crystal  space group  theory  Debye temperature (elastic) [K]
NbWPd₂Si₂  P2₁/m, no. 11  GGA-PBEsol  390.1
Cs3KRb2S6  Imm2  r²SCAN  119.2
CuAlSSe  Ama2  PET-MAD-S 1.6 (machine-learned potential)  322.0
BaHAt  P4/nmm, no. 129  GGA-PBEsol  167.1
Ti₂Ta₂Co₄Al₅Ni₃  Cm, no. 8  MACE-MPA-0 (machine-learned potential)  318.4
TaNbAs₂  Pc, no. 7  PET-MAD-S 1.6 (machine-learned potential)  383.8
Ta₂NbMo₁₃  P4/mmm, no. 123  MACE-MPA-0 (machine-learned potential)  412.4
BaSb₂P  C2/m, no. 12  PET-OMAD-S (machine-learned potential)  184.4
Cd₂Pb₂PAs₃  C2, no. 5  SevenNet-0 (machine-learned potential)  143.4
CaPdAl2Ge  Fmm2  GGA-PBEsol  392.7
Sc2Pd2Pb  P4/mbm  GGA-PBEsol  258.1
KRbSn₂SO₂  C2/m, no. 12  MACE-MPA-0 (machine-learned potential)  189.6
HgZn₄Te₅  I4̄m2, no. 119  GGA-PBEsol  200.3
Fe₄Pd₂Pt₃  Fmm2, no. 42  EAM (force field)  293.2
Ta2C  Pnma  GGA-PBEsol  446.5
Y₄SiPSe₂  P2/m, no. 10  GGA-PBEsol  371.4